According to DFT-HSE06, AuInTe₂ (space group I4̄2m, #121) has a cell volume per atom of 35 A^3/atom.